Calculated properties

Task: estimate the DD-PBE0 on HSE06 geometries result for the Sn_C-Mg_C associate in carbon (Fd3̄m) (charge +2, spin 1, about C3v symmetry, nucleus: C with 4 C at 1.51 to 1.56 Å, 1.51 Å from the atom with the most spin, mean of 6 alike) (remark: probably depends on the cell's size).
Answer: ¹³C Fermi contact term a -3.65 MHz, axial component b of the carbon-13 hyperfine tensor (A∥ = a + 2b) 1.14 MHz and site spin magnetisation (Voronoi-cell integration) 0.012 electrons

Task: estimate the r2SCAN on HSE06 geometries result for the Co_Si defect in beta-carborundum (3C polytype, charge -1, spin 2, about D2d symmetry, nucleus: C with 4 Si at 1.88 to 1.89 Å, 3.61 Å from the atom with the most spin, mean of 8 alike) (remark: in a test radical the isotropic part was over 25% off the all-electron value).
Answer: ¹³C Fermi contact term a -0.23 MHz and axial component b of the carbon-13 hyperfine tensor (A∥ = a + 2b) 0.27 MHz